With DFT-HSE06, we obtain for Cu7 Mg1 S5 Se3 [P3m1, trigonal] (remark: doubtful: it includes the strain energy of another functional's geometry) a ΔEf of -0.19 eV atom⁻¹.

With r2SCAN+rVV10, we obtain for Sc2 Te3 [R-3c, rhombohedral] (remark: doubtful: it includes the strain energy of another functional's geometry) a ΔEf of -1.41 eV atom⁻¹.

With DFT-r2SCAN, we obtain for Co2 Fe9 Mn1 [P4/mmm, tetragonal] a ΔEf of -0.05 eV atom⁻¹.

Calculations on AuCu2Ag [P4/mmm] with DFT-HSE06 yield a ΔEf of -0.02 eV atom⁻¹.

With RPA@PBEsol, we obtain for Al1 Ir2 Ti1 [Fm-3m, cubic] (remark: doubtful: it includes the strain energy of another functional's geometry) a ΔEf of -0.91 eV atom⁻¹.

With DFT-r2SCAN, we obtain for Ni3GaVSe8 [R3m] (remark: doubtful: it includes the strain energy of another functional's geometry) a ΔEf of -0.45 eV atom⁻¹.

With r2SCAN+rVV10, we obtain for MnGaB [Cmmm] a ΔEf of -0.23 eV atom⁻¹.

Calculations on O3 Pb1 Zn2 [Immm, orthorhombic] with DFT-HSE06 yield a ΔEf of -1.19 eV atom⁻¹.

Calculations on FeCoNi4Zn2C2 [I4/mmm] with DFT-HSE06 yield a ΔEf of 0.15 eV atom⁻¹.

With r2SCAN+rVV10, we obtain for Mo1 Rh2 [I4/mmm, tetragonal] (remark: doubtful: it includes the strain energy of another functional's geometry) a ΔEf of -0.15 eV atom⁻¹.

Calculations on Fe1 In3 Zr2 [P6_3/mmc, hexagonal] with optB86b-vdW (remark: not the ground state; doubtful: it includes the strain energy of another functional's geometry) yield a ΔEf of -0.07 eV atom⁻¹.

Calculations on Al1 Cr2 In1 O8 [P-3m1, trigonal] with DFT-PBEsol yield a ΔEf of -1.96 eV atom⁻¹.

Calculations on Ge3S2Te4 [P3m1] with r2SCAN+D3(BJ) yield a ΔEf of 0.02 eV atom⁻¹.

With DFT-PBEsol, we obtain for Ge3SnSeTe3 [R3m] a ΔEf of -0.18 eV atom⁻¹.

With DFT-PBEsol, we obtain for Ba4 F10 Sn1 [I4/m, tetragonal] a ΔEf of -3.58 eV atom⁻¹.

Calculations on Ca2C3 [Pnnm] with DFT (LDA) (remark: doubtful: it includes the strain energy of another functional's geometry) yield a ΔEf of -0.11 eV atom⁻¹.

Calculations on As2 La4 Nb1 Te1 [P2/m, monoclinic] with r2SCAN+SOC yield a ΔEf of -0.92 eV atom⁻¹.

Calculations on Al1 Cs1 Se2 [C2/c, monoclinic] with DFT-HSE06 yield a ΔEf of -1.35 eV atom⁻¹.

With SevenNet-0 (machine-learned potential), we obtain for Cd2 Mg3 O8 Zn3 [Cm, monoclinic] a ΔEf of -1.78 eV atom⁻¹.

With PET-OMAD-S (machine-learned potential), we obtain for Ag5 Cu3 [P2/m, monoclinic] a ΔEf of 0.07 eV atom⁻¹.

Calculations on Fe3 Mn2 Sn3 [Pmmm, orthorhombic] with rMS-RPBEl (remark: doubtful: it includes the strain energy of another functional's geometry) yield a ΔEf of 0.06 eV atom⁻¹.

Calculations on Ag1 Co4 Ti3 [P3m1, trigonal] with rMS-RPBEl (remark: doubtful: it includes the strain energy of another functional's geometry) yield a ΔEf of 0.18 eV atom⁻¹.

With PET-OMat-S (machine-learned potential), we obtain for Mo3 Rh1 [Pm-3n, cubic] a ΔEf of -0.02 eV atom⁻¹.

With TM, we obtain for Fe1 Mg1 O2 [P4/mmm, tetragonal] (remark: doubtful: it includes the strain energy of another functional's geometry) a ΔEf of -1.87 eV atom⁻¹.